Computed values

Task: estimate the PET-OMat-S (machine-learned potential) result for chalcopyrite CdGeAs2 in I-42d, tetragonal (-1.2% biaxial strain parallel to (100)).
Answer: energy relative to the unstrained cell 1.729 meV/atom and mean in-plane stress, positive in tension -0.894 GPa

Q: What does HSE06+D3 give for C6H4Br2O2Te in Pc?
A: The mean distance from the Te site to its 2 nearest neighbours is 2.056 Å.